{"compound": "O₅Pb₄S₃", "space_group": "P1", "method": "PBEsol", "remark": "doubtful: the cell and its end members may not have kept one structure", "ΔE_mix vs. Pbcn PbO₂ and Pbcn PbS₂ [meV/atom]": 221.5}
{"compound": "OPbS", "space_group": "P2₁2₁2", "method": "LDA", "remark": "doubtful: the cell and its end members may not have kept one structure", "ΔE_mix vs. Pbcn PbO₂ and Pbcn PbS₂ [meV/atom]": 75.98}